First-principles data

Compound & Symmetry & Case & Functional & Remark & Result \\
\hline
Cs$_{2}$AuCdO(010) surface & P2$_{1}$/m & 7.3 Å slab & GGA-PBEsol & - & density of states N(E) averaged over approximately E$_{F}$ ± 0.2 eV 0.354 states/eV per atom \\
UHg$_{2}$(11$\bar{2}$0) surface & P6/mmm & 12.7 Å slab & HSE & - & density of states N(E) averaged over approximately E$_{F}$ ± 0.2 eV 0.470 states/eV per atom; spin polarization around the Fermi energy -14.29 %; maximum site-projected spin moment 2.729 Bohr magnetons \\
VPt$_{8}$ & I4/mmm & - & WC & - & density of states N(E) averaged over approximately E$_{F}$ ± 0.2 eV 1.030 states/eV per atom \\
PtAl$_{3}$(100) surface & Pnma & 6.8 Å slab & DFT-LDA & - & density of states N(E) averaged over approximately E$_{F}$ ± 0.2 eV 0.203 states/eV per atom \\
TbNiSb$_{2}$(100) surface & P4/nmm & 4.3 Å slab & GGA-PBEsol & - & density of states N(E) averaged over approximately E$_{F}$ ± 0.2 eV 2.321 states/eV per atom; spin polarization around the Fermi energy -74.42 %; maximum site-projected spin moment 5.728 Bohr magnetons \\
Mg$_{3}$RhAg$_{2}$ & - & (101)-oriented slab, ca. 9 Å thick, in the ordered crystal's own setting, outermost Ag sites occupied by Au & r²SCAN & - & density of states N(E) averaged over approximately E$_{F}$ ± 0.2 eV 0.362 states/eV per atom \\
Zn3Al & P4/mmm & (110) surface, 7.8 Å film & GGA-PBEsol & - & density of states N(E) averaged over approximately E$_{F}$ ± 0.2 eV 0.404 states/eV per atom \\
TaFe(110) surface & Pm$\bar{3}$m & 10.7 Å slab & HSE & - & density of states N(E) averaged over approximately E$_{F}$ ± 0.2 eV 0.566 states/eV per atom; spin polarization around the Fermi energy 9.17 %; maximum site-projected spin moment 2.327 Bohr magnetons \\
BaCu$_{2}$Si(100) surface & Pmmn & 4.2 Å slab & r²SCAN & - & density of states N(E) averaged over approximately E$_{F}$ ± 0.2 eV 0.647 states/eV per atom \\
Ba$_{4}$Sr$_{4}$Ca$_{5}$(101) surface & I4/m & 11.0 Å slab & GGA-PBEsol & - & density of states N(E) averaged over approximately E$_{F}$ ± 0.2 eV 1.545 states/eV per atom \\
Fe$_{2}$NiGa & I4/mmm & - & BEEF-vdW & - & density of states N(E) averaged over approximately E$_{F}$ ± 0.2 eV 0.787 states/eV per atom; average band velocity magnitude at E$_{F}$ 3.286 10⁵ m/s; spin polarization around the Fermi energy -32.42 %; maximum site-projected spin moment 2.220 Bohr magnetons \\
Zr$_{6}$NO$_{2}$(001) surface & Pnnm & 19.4 Å slab & GGA-PBEsol & - & density of states N(E) averaged over approximately E$_{F}$ ± 0.2 eV 0.623 states/eV per atom \\
U$_{2}$Co$_{2}$Al(100) surface & P4/mbm & 14.0 Å slab & GAM & doubtful & density of states N(E) averaged over approximately E$_{F}$ ± 0.2 eV 1.972 states/eV per atom; spin polarization around the Fermi energy 59.02 %; maximum site-projected spin moment 2.874 Bohr magnetons \\
V5Mo & C2/m & - & optB88-vdW & - & density of states N(E) averaged over approximately E$_{F}$ ± 0.2 eV 1.470 states/eV per atom \\
BaIr$_{2}$GaSn(100) surface & P4/nmm & 4.4 Å slab & HSE & doubtful & density of states N(E) averaged over approximately E$_{F}$ ± 0.2 eV 0.321 states/eV per atom \\
WNiAl & Cmmm & - & SOGGA & - & density of states N(E) averaged over approximately E$_{F}$ ± 0.2 eV 0.634 states/eV per atom \\
Ba3Mg2 & P4/mmm & - & N12 & - & density of states N(E) averaged over approximately E$_{F}$ ± 0.2 eV 1.064 states/eV per atom \\
MnCu$_{4}$In(10$\bar{1}$0) surface & P6$_{3}$mc & 4.2 Å slab & r²SCAN & - & density of states N(E) averaged over approximately E$_{F}$ ± 0.2 eV 0.492 states/eV per atom; spin polarization around the Fermi energy -16.02 % \\
MnPd$_{3}$Al$_{4}$(110) surface & P4/mmm & 6.3 Å slab & HSE12 & - & density of states N(E) averaged over approximately E$_{F}$ ± 0.2 eV 0.296 states/eV per atom; spin polarization around the Fermi energy -3.62 %; maximum site-projected spin moment 4.042 Bohr magnetons \\
RhCu$_{2}$In(100) surface & I$\bar{4}$m2 & 7.8 Å slab & DFT-LDA & doubtful & density of states N(E) averaged over approximately E$_{F}$ ± 0.2 eV 0.530 states/eV per atom \\
Hf$_{2}$ZrNi(110) surface & P4/mmm & 11.2 Å slab & GGA-PBEsol & - & density of states N(E) averaged over approximately E$_{F}$ ± 0.2 eV 0.937 states/eV per atom \\
TbAl$_{2}$Ge$_{2}$ & P$\bar{3}$m1 & - & r²SCAN & - & density of states N(E) averaged over approximately E$_{F}$ ± 0.2 eV 1.147 states/eV per atom; spin polarization around the Fermi energy -79.73 %; maximum site-projected spin moment 5.665 Bohr magnetons \\
Ag$_{8}$Cu & - & (100)-oriented slab, approx. thickness: 9 Å, orientation: {731} (parent cubic basis) & HSE & - & density of states N(E) averaged over approximately E$_{F}$ ± 0.2 eV 0.219 states/eV per atom \\
LaRhAl$_{2}$ & - & (001)-oriented slab, ca. 11 Å thick, in the ordered crystal's own setting, outermost Al sites occupied by Ga & HSE & - & density of states N(E) averaged over approximately E$_{F}$ ± 0.2 eV 0.534 states/eV per atom \\
Ru$_{2}$GeSi(110) surface & Fm$\bar{3}$m & 4.2 Å slab & TM & doubtful & density of states N(E) averaged over approximately E$_{F}$ ± 0.2 eV 0.874 states/eV per atom \\
Hf$_{3}$ZrIn$_{3}$(0001) surface & P6$_{3}$/m & 7.5 Å slab & r²SCAN & - & density of states N(E) averaged over approximately E$_{F}$ ± 0.2 eV 1.071 states/eV per atom \\
CrIrAl$_{2}$(110) surface & Fm$\bar{3}$m & 4.2 Å slab & PBEsol+SOC & - & density of states N(E) averaged over approximately E$_{F}$ ± 0.2 eV 0.656 states/eV per atom; maximum site-projected spin moment 3.358 Bohr magnetons; largest orbital moment magnitude on any atom 0.023 Bohr magnetons \\
HfB & Cmcm & (001) surface, 8.0 Å film & r²SCAN & - & density of states N(E) averaged over approximately E$_{F}$ ± 0.2 eV 0.461 states/eV per atom \\
Ti2WNi & P4/mmm & (110) surface, 8.8 Å film & r²SCAN & - & density of states N(E) averaged over approximately E$_{F}$ ± 0.2 eV 1.137 states/eV per atom \\
Ti$_{2}$PdSi$_{2}$(100) surface & P4/mbm & 6.2 Å slab & MS-B86bl & - & density of states N(E) averaged over approximately E$_{F}$ ± 0.2 eV 0.649 states/eV per atom \\
Mg$_{3}$Y$_{3}$Ir$_{2}$Au & - & (10$\bar{1}$0)-oriented slab, ca. 13 Å thick, in the ordered crystal's own setting, outermost Y sites occupied by Sc & r²SCAN & - & density of states N(E) averaged over approximately E$_{F}$ ± 0.2 eV 0.610 states/eV per atom \\
TiRuSi(010) surface & Pnma & 3.9 Å slab & HSE & - & density of states N(E) averaged over approximately E$_{F}$ ± 0.2 eV 0.523 states/eV per atom \\